Computed values

WC gives ScRuGa (P-62m) a formation energy of -0.6 eV/atom.